When the reaction Ga(acnac)* + F* + Hacnac(g) → Ga(acnac)2* + HF(g) (acnac = 4-iminopent-2-en-2-olate) at a top Ga atom (originally bonded to 5 F) on GaF₃(011̄2) at its fivefold site (2.01 nm² supercell) is calculated with HSE06-D3(BJ)//r²SCAN+rVV10 (remark: not checked against measurements; a state may be metastable), the reaction energy of the ligand's uptake is 0.53 eV.

We ran rev-vdW-DF2//r²SCAN+rVV10 on the reaction Fe(CH3)* + F* + CH4(g) → Fe(CH3)2* + HF(g) at a top Fe atom (originally bonded to 5 F) on FeF₃(011̄2) at its fivefold site (1.33 nm² supercell) (remark: not checked against measurements; a state may be metastable; its electronic state is in doubt) and found that its reaction energy of the ligand's uptake is 1.74 eV.

We ran HSE06-D3(BJ)//r²SCAN+rVV10 on the reaction Cu* + Cl* + iPrOH(g) → Cu(OiPr)* + HCl(g) at a top Cu atom (originally bonded to 4 Cl) on CuCl₂(001) slab (1.67 nm² supercell) (remark: not checked against measurements; a lower magnetic state may exist) and found that its reaction energy of the ligand's uptake is 0.68 eV.

We ran r²SCAN+rVV10 on the reaction GaCl3(NMe3)* + NMe3(g) → GaCl3(NMe3)2* at a top Ga atom (originally bonded to 3 O) on clean β-Ga₂O₃(010) surface (1.37 nm² supercell) (remark: not checked against measurements; a state may be metastable; the surface is metastable, as it has a lower form) and found that its reaction energy of the ligand's uptake is -0.20 eV.

When the reaction Al(CH3)2* + F* + CH4(g) → Al(CH3)3* + HF(g) at a top Al atom (originally bonded to 6 F) on 6-coordinate surface site on α-AlF₃(011̄2) (1.92 nm² supercell) is calculated with r²SCAN+rVV10 (remark: not checked against measurements), the reaction energy of the ligand's uptake is 2.79 eV.

When the reaction Ga* + F* + HNMe2(g) → Ga(NMe2)* + HF(g) at a top Ga atom (originally bonded to 3 N and 3 F) on GaN(0001) with F:Ga(top) = 3:4 (1.40 nm² supercell) is calculated with HSE06-D3(BJ)//r²SCAN+rVV10 (remark: not checked against measurements; the polar slab has an unscreened field), the reaction energy of the ligand's uptake is -0.27 eV.

When the reaction SnBr3* + F* + SiBr4(g) → SnBr4* + SiFBr3(g) at a top Sn atom (originally bonded to 6 F) on SnF4(001) (1.65 nm² cell) is calculated with rev-vdW-DF2//r²SCAN+rVV10 (remark: not checked against measurements; a state may be metastable), the reaction energy of the ligand's uptake is -0.78 eV.

When the reaction ZrBr* + F* + HBr(g) → ZrBr2* + HF(g) at a top Zr atom (originally bonded to 6 F; already out on the surface, 6.4 Å from its lattice site) on F-terminated m-ZrO₂(1̄11) (18.0 F nm⁻²) (1.33 nm² cell of a rebuilt version of the surface) is calculated with HSE06-D3(BJ)//r²SCAN+rVV10 (remark: not checked against measurements; the surface has many rebuilt forms, and lower ones may exist; the surface is metastable, as it has a lower form), the reaction energy of the ligand's uptake is 0.11 eV.